TaTi3C2Ge2 (Pmm2, No. 25); r2SCAN meta-GGA; ΔEf: -0.40 eV atom⁻¹
CaMg2CrSe4 (Fmmm, No. 69); MACE-MPA-0 (machine-learned potential) (remark: not the ground state); ΔEf: -1.17 eV atom⁻¹
HgGe3C2 (P3m1, No. 156); HSE06 hybrid DFT (remark: doubtful: it includes the strain energy of another functional's geometry); ΔEf: 1.05 eV atom⁻¹
BaSrAg2O8 (P1, No. 1); DFT (PBEsol); ΔEf: -1.06 eV atom⁻¹
TlSe-type InGaTe2; vdW-DF-cx; ΔEf: -0.32 eV atom⁻¹
InGeP (Cm, No. 8); OFR2 (remark: doubtful: it includes the strain energy of another functional's geometry); ΔEf: 0.11 eV atom⁻¹
TiCo3 (R-3m, No. 166); SevenNet-l3i5 (machine-learned potential); ΔEf: -0.30 eV atom⁻¹
NaPrRuH6 (P4/nmm, No. 129); r2SCAN meta-GGA (remark: doubtful: it includes the strain energy of another functional's geometry); ΔEf: -0.55 eV atom⁻¹
TiTa2MoO6 (R3); MS-PBEl (remark: doubtful: it includes the strain energy of another functional's geometry); ΔEf: -2.07 eV atom⁻¹
MoPdSi (Pnma, No. 62); DFT (PBEsol); ΔEf: -0.45 eV atom⁻¹
NpIr2 (R-3m, No. 166); SCAN+rVV10 (remark: doubtful: it includes the strain energy of another functional's geometry); ΔEf: -0.36 eV atom⁻¹
Ni3Au (P63/mmc, No. 194); HSE06 hybrid DFT (remark: doubtful); ΔEf: -0.10 eV atom⁻¹